First-principles data

Sc2SiGeO7 (No. 8) / r2SCAN meta-GGA / shortest distance from Ge to its first shell of neighbours: 1.732 Å / longest distance from Ge to its first shell of neighbours: 1.745 Å
InGeCrF6 (No. 143), [11-20] axis strained by +1.5%, remaining dimensions unchanged / rVV10 (remark: doubtful) / shortest distance from Ge to its first shell of neighbours: 2.026 Å / longest distance from Ge to its first shell of neighbours: 2.036 Å